Calculated properties

Within r2SCAN meta-GGA, La5CuZn4 (P4/mmm) is found to have a unscreened plasma energy of free electrons of 4.23 eV, a least unscreened plasma energy over polarisations of 3.76 eV, a lowest plasmon of 11.71 eV, a plasmonic quality −ε1/ε2 at 633 nm of 0.16, a sunlight absorbed by an opaque piece of 38 % and a daylight through a 10 nm film of 22 %.
TlHIBr (R3m) was studied in r²SCAN+rVV10, where its electrons per atom (filled shells, Tl 6s) equals 2.0, its band centre from the valence band top (filled shells, Tl 6s) equals -3.54 eV, its electrons per atom (filled shells, Tl 6p) equals 0.9, its electrons per atom (filled shells, H 1s) equals 0.6, its band centre from the valence band top (filled shells, H 1s) equals -5.43 eV and its electrons per atom (filled shells, I 5p) equals 5.3.
Within r²SCAN+rVV10 shifted to the HSE06 gap, NpSnBr6 (C2/m) is found to have a refractive index at long wavelengths of 2.17, an electronic permittivity of 4.72, a refractive index at 589 nm of 2.47, a birefringence at long wavelengths of 0.256, a birefringence at 589 nm of 0.721 and an onset of direct absorption at 1 per μm of 1.93 eV.
Within r²SCAN+rVV10, BaSrTe2 (P4/mmm) is found to have an energy above hull of 24 meV/atom, a cohesive energy of 4.35 eV/atom, a density of 4.95 g/cm³ and a formation energy with spin-orbit coupling of -2.045 eV/atom.
Ca2TiIr4Si3 (P-4m2) was studied in r2SCAN meta-GGA, where its nearest neighbours (Ir–Si) equals 2.40 Å, its nearest neighbours (Ti–Ir) equals 2.50 Å and its nearest neighbours (Ca–Si) equals 3.13 Å.
Within r2SCAN meta-GGA, Ca3PdPt8 (R3m) is found to have an absorption of a small sphere in water (400 to 700 nm) of 18 μm²/μm³ and an absorption of a small sphere in water (700 to 1350 nm) of 4.0 μm²/μm³.
Within r2SCAN meta-GGA, Mg2Pd2Au (Cmc21) is found to have a resistivity times mean free path along worst axis of 23.3 ×10⁻¹⁶ Ω m².
Within r²SCAN+rVV10, Pr4Bi3 (I-43d) is found to have a states at the Fermi level of 0.84 per eV per atom.
Within r2SCAN meta-GGA, Y3In (P63/mmc) is found to have an interband ε2 (3 eV) of 9.7 and an interband ε2 (5 eV) of 7.5.
Within r2SCAN meta-GGA, ZrIr2Zn (P4/mmm) is found to have a states at the Fermi level of 0.21 per eV per atom.
NaAgF4 (I4/mcm) was studied in r²SCAN shifted to the HSE06 gap, where its refractive index at 589 nm (across c) equals 1.68 and its refractive index at 589 nm (along c) equals 1.87.
Within r²SCAN+U, RbNa2NpI6 (R3) is found to have a formation energy of -1.51 eV/atom.
Zr3Mn2Ni (P4/mmm) was studied in r2SCAN meta-GGA, where its log moment slope with log volume equals 0.91 and its hydrostatic bulk modulus equals 97.2 GPa.
Ba2Ag5Al5 (Amm2) was studied in r2SCAN meta-GGA, where its plasma frequency equals 2.71 eV, its rms Fermi velocity equals 4.20 ×10⁵ m/s, its resistivity times mean free path equals 30.4 ×10⁻¹⁶ Ω m², its lowest plasma frequency equals 2.63 eV, its highest plasma frequency equals 2.80 eV and its resistivity times mean free path along best axis equals 28.8 ×10⁻¹⁶ Ω m².
Y2Al (P63/mmc) was studied in r2SCAN meta-GGA, where its magnetic moment equals 0.24 μB/atom.
Zr2Ag2Al (Cmmm) was studied in r2SCAN meta-GGA, where its unscreened plasma energy of free electrons equals 3.97 eV, its least unscreened plasma energy over polarisations equals 2.33 eV, its lowest plasmon equals 12.81 eV, its plasmonic quality −ε1/ε2 at 633 nm equals 0.09, its sunlight absorbed by an opaque piece equals 41 % and its daylight through a 10 nm film equals 21 %.